Calculated properties

amorphous In-Zn-O with In:Zn = 1:3, Zn atom (neighbours O at 1.95, 1.99, 2.04 and 2.07 Å; nearest metal Zn at 2.81 Å; 2.44 Å from the defect) at interstitial H (charge +1; as a hydroxyl; nearest metals Zn at 2.4 Å, Zn at 2.4 Å, Zn at 2.5 Å, Zn at 2.5 Å and In at 3.0 Å) by LAK on r²SCAN geometries (remark: such values missed their lab check; a learned potential made the glass; includes a lasting rearrangement of the glass) → quadrupole coupling C_Q of ⁶⁷Zn -17.3 MHz, field-gradient asymmetry η 0.88
amorphous Ga-Zn-O with Ga:Zn = 1:2, Zn atom (bonded to 5 O; 3.25 Å from the defect) at interstitial H (charge -1; as a hydroxyl; nearest metals Zn at 2.4 Å, Zn at 2.4 Å, Ga at 2.5 Å, Zn at 2.9 Å and Zn at 3.1 Å) by HSE06 on r²SCAN geometries (remark: such values missed their lab check; a learned potential made the glass; metals trap two of the electrons, and in HSE06 such forms are almost never as stable as charge +1; includes a lasting rearrangement of the glass) → quadrupole coupling C_Q of ⁶⁷Zn -11.4 MHz
amorphous In-Zn-O with In:Zn = 1:2, Zn atom (bonded to 4 O; 3.45 Å from the defect) at an O vacancy with one H 2.9 Å away (charge -1; as H on metal; the missing O was bonded to 1 In and 3 Zn; the metals nearest to the vacant site are Zn at 1.5 Å, Zn at 1.6 Å, Zn at 1.9 Å, In at 2.7 Å and In at 2.9 Å) by HSE06 on r²SCAN geometries (remark: such values missed their lab check; a learned potential made the glass; metals trap two of the electrons, and in HSE06 such forms are almost never as stable as charge +1) → quadrupole coupling C_Q of ⁶⁷Zn -11.5 MHz
amorphous Ga-Zn-O with Ga:Zn = 1:5, Zn atom (bonded to 4 O at 1.90 to 2.03 Å), melt-quench model no. 3, without defects by r²SCAN (remark: such values missed their lab check; a learned potential made the glass) → quadrupole coupling C_Q of ⁶⁷Zn -19.8 MHz, field-gradient asymmetry η 0.27
amorphous phase of In-Ga-Zn-O with 2:1:3 cation stoichiometry, Zn atom (bonded to 4 O at 1.97 to 2.11 Å), melt-quench model no. 3, without defects by r²SCAN (remark: such values missed their lab check; a learned potential made the glass) → quadrupole coupling C_Q of ⁶⁷Zn 22.0 MHz, field-gradient asymmetry η 0.23
amorphous Ga-Zn-O with Ga:Zn = 2:1, Zn atom (bonded to 4 O at 1.92 to 2.09 Å), melt-quench model no. 8, without defects by r²SCAN (remark: such values missed their lab check; a learned potential made the glass) → quadrupole coupling C_Q of ⁶⁷Zn 22.2 MHz, field-gradient asymmetry η 0.04
amorphous Ga-Zn-O with Ga:Zn = 5:1, Zn atom (bonded to 4 O and 1 H; to 4 O without the defect; 1.85 Å from the defect) at interstitial H (charge -1; as H on metal; nearest metals Ga at 1.6 Å, Zn at 1.9 Å, Ga at 3.0 Å, Ga at 3.2 Å and Ga at 3.2 Å) by HSE06 on r²SCAN geometries (remark: such values missed their lab check; a learned potential made the glass; usually not the lowest form at this charge) → quadrupole coupling C_Q of ⁶⁷Zn -13.7 MHz
amorphous In-Ga-Zn oxide (In:Ga:Zn = 1:3:6), Zn atom (bonded to 4 O; 3.93 Å from the defect) at an O vacancy (charge 0; the missing O was bonded to 4 Zn; nearest metals Zn at 1.6 Å, Zn at 1.8 Å, Zn at 1.9 Å, Zn at 2.6 Å and Ga at 3.5 Å) by HSE06 on r²SCAN geometries (remark: such values missed their lab check; a learned potential made the glass) → quadrupole coupling C_Q of ⁶⁷Zn 29.2 MHz
amorphous In-Zn-O with In:Zn = 1:5, Zn atom (bonded to 4 O at 1.98 to 2.04 Å), melt-quench model no. 6, without defects by HSE06 on r²SCAN geometries (remark: such values missed their lab check; a learned potential made the glass) → quadrupole coupling C_Q of ⁶⁷Zn 15.5 MHz
amorphous In-Zn-O with In:Zn = 1:1, Zn atom (with a share of the trapped electrons; neighbours O at 1.98, 2.01 and 2.03 Å; nearest metal In at 2.61 Å; 2.52 Å from the defect) at interstitial H (charge -1; as a hydroxyl; nearest metals Zn at 2.3 Å, In at 2.5 Å, Zn at 2.5 Å, Zn at 2.7 Å and In at 3.0 Å) by LAK on r²SCAN geometries (remark: such values missed their lab check; a learned potential made the glass; it may ionize in a larger cell; metals trap two of the electrons, and in HSE06 such forms are almost never as stable as charge +1; includes a lasting rearrangement of the glass) → quadrupole coupling C_Q of ⁶⁷Zn 13.3 MHz, field-gradient asymmetry η 0.70